DFT results

| Crystal | Symmetry | Case | Theory | Remark | Result |
|---|---|---|---|---|---|
| orthorhombic barium iron indium oxide (Ba₂FeInO₅) | Imma | - | r2SCAN+U | - | energy above hull 0.0 meV/atom; density 6.10 g/cm³ |
| Mg3In2S6 | R3 | at 300 K | r2SCAN+rVV10 | - | median free path (heat carriers) 63 nm; median speed (heat carriers) 2.2 km/s; median lifetime (heat carriers) 31 ps |
| rhombohedral thallous iodate (TlIO₃) | R3m | CB electrons | r2SCAN + SOC | - | Seebeck coefficient at 600 K (doping 1e+18 per cm³) -504 μV/K; Seebeck coefficient at 600 K (doping 1e+19 per cm³) -308 μV/K; Seebeck coefficient at 600 K (doping 1e+20 per cm³) -133 μV/K |
| triclinic indium chromium fluoride (In₂CrF₆) | P1̄ | - | r2SCAN+U | - | isochoric specific heat at 298 K 0.496 J/(g K) |
| tetragonal titanium selenide (Ti₃Se₂) | I4/mmm | - | r2SCAN | - | resistivity at 300 K 36.0 μΩ cm |
| monoclinic lanthanum gold oxide (LaAuO₃) | P2₁/m | at 600 K | r2SCAN | - | lattice thermal conductivity 5.2 W/(m K); isotopically pure lattice thermal conductivity 5.2 W/(m K); lattice thermal conductivity in 100 nm grains 3.7 W/(m K); lattice thermal diffusivity 2.1 mm²/s; isochoric heat capacity 2.47 MJ/(m³ K); heat capacity weighted anharmonic linewidth percent of frequency 3.7 |
| orthorhombic intermetallic SrCaSn | Pnma | - | r2SCAN | - | mean linear thermal expansion at 300 K 15.5 ppm/K; mean linear thermal expansion from 300 to 1000 K 15.8 ppm/K; fully quasi harmonic thermal expansion at 300 K 16.6 ppm/K; mean Gruneisen parameter at 300 K 1.28; thermal pressure at 300 K 1.5 MPa/K; zero point swelling 0.39 % of volume |
| hexagonal calcium silver phosphide (CaAgP) | P6̄2m | CB electrons | HSE06 + SOC | - | highest power factor over relaxation time (with a coefficient of at least 100 microvolt per K, 900 K) 5.0 ×10¹⁰ W/(m K² s) |
| monoclinic Cd₂P₃I | C2/c | hole-type charge carriers | HSE06 + SOC | - | highest power factor over relaxation time (with a coefficient of at least 100 microvolt per K, 300 K) 9.1 ×10¹⁰ W/(m K² s) |
| triclinic Tl₂GeS₃ | P1̄ | - | r2SCAN + SOC | - | undoped Seebeck coefficient with scattering by density of states (900 K) -319 μV/K |
| monoclinic Sn₂Zn₂SbAs₃ | C2 | - | r2SCAN + SOC | The undoped crystal's own electrons and holes change the coefficient by 10 μV/K or more up to 10¹⁸ per cm³ at 300 K, up to 10¹⁹ at 600 K and up to 10¹⁹ at 900 K, and the second set's often at heavier doping and lower temperature too. Those values, of which some even have their sign reversed, hang on the gap, and on giving electrons and holes the same relaxation time. r2SCAN usually makes a gap too narrow. HSE06 gives these bands a gap of 0.46 eV | undoped Seebeck coefficient (best conducting, 300 K) -100 μV/K; undoped Seebeck coefficient (best conducting, 600 K) -72 μV/K; undoped Seebeck coefficient (best conducting, 900 K) -73 μV/K; undoped Seebeck coefficient (second, 300 K) -152 μV/K; undoped Seebeck coefficient (second, 600 K) -102 μV/K; undoped Seebeck coefficient (second, 900 K) -103 μV/K |
| trigonal silver platinum selenide (AgPt₂Se₃) | P3̄m1 | at 600 K | r2SCAN | - | cubic forces at classical thermal displacements percent of harmonic 25; four phonon percent of heat carrying phonons scattering 32; tunnelling percent of conductivity 18 |
| orthorhombic magnesium chromium nitride (Mg₃CrN₄) | Pmn2₁ | - | r2SCAN | signs depend on the cell's orientation | piezoelectric strain coefficient (d15) 3.1 pC/N; piezoelectric strain coefficient (d24) 5.4 pC/N; piezoelectric strain coefficient (d31) 6.4 pC/N; piezoelectric strain coefficient (d32) 4.7 pC/N; piezoelectric strain coefficient (d33) -13.1 pC/N |
| Sr3Fe3NbSi2O14 | P321 | - | r2SCAN+U and HSE06 | signs depend on the cell's orientation | piezoelectric stress coefficient (e11) -0.43 C/m²; piezoelectric stress coefficient (e14) 0.01 C/m² |
| monoclinic BiAsO₃ | P2₁/c | - | r2SCAN | - | mean phonon frequency (Bi) 95 cm-1; mean phonon frequency (As) 244 cm-1; mean phonon frequency (O) 392 cm-1 |
| monoclinic Bi₂Ba₂O₂S₃ | C2/m | at 300 K | r2SCAN+rVV10 | - | median free path (heat carriers) 11 nm; median speed (heat carriers) 1.7 km/s; median lifetime (heat carriers) 6.6 ps |
| orthorhombic yttrium scandium sulfide (YScS₃) | Pnma | - | r2SCAN | - | mean on site force constant (Y) 111 N/m; mean on site force constant (Sc) 131 N/m; mean on site force constant (S) 113 N/m |
| L10 GaTi | - | - | r2SCAN | - | mean on site force constant (Ti) 155 N/m; mean on site force constant (Ga) 121 N/m |
| Cu4SnP10 | R3m | at 300 K | r2SCAN | - | lattice thermal conductivity (a) 2.4 W/(m K); lattice thermal conductivity (b) 2.4 W/(m K); lattice thermal conductivity (c) 2.9 W/(m K) |
| orthorhombic sodium platinum oxide (Na₂PtO₂) | Immm | - | r2SCAN | - | static dielectric constant 8.1 |
| 6H-A NiBa₃Sb₂O₉ | - | at 300 K | r2SCAN+U | - | median free path (heat carriers) 11 nm; median speed (heat carriers) 2.6 km/s; median lifetime (heat carriers) 3.8 ps |
| tetragonal silver magnesium tin selenide (Ag₂MgSnSe₄) | I4̄ | CB electrons | r2SCAN + SOC | The undoped crystal's own electrons and holes change the coefficient by 10 μV/K or more up to 10¹⁸ per cm³ at 900 K, and the second set's often at heavier doping and lower temperature too. Those values hang on the gap, and on giving electrons and holes the same relaxation time. r2SCAN usually makes a gap too narrow. HSE06 gives these bands a gap of 1.27 eV | Seebeck coefficient at 600 K (doping 1e+18 per cm³) -326 μV/K; Seebeck coefficient at 600 K (doping 1e+19 per cm³) -151 μV/K; Seebeck coefficient at 600 K (doping 1e+20 per cm³) -54 μV/K |
| rhombohedral indium niobium oxide (InNbO₃) | R3̄ | - | r2SCAN+rVV10 | - | volume 16.8 Å³ per atom |
| melilite-type Be₂Sm₂GeO₇ | - | - | r2SCAN | - | static dielectric constant 11.3 |